Calculated properties

Formula & System & Functional & ΔE vs. the undeformed cell [meV atom⁻¹] & Average of the two in-plane principal stresses (tension taken as positive) [GPa] \\
\hline
monoclinic Cr3Te4 & -3% biaxial strain in the (010) plane, other dimensions held & PET-OMat-S (machine-learned potential) & 14.26 & -3.166 \\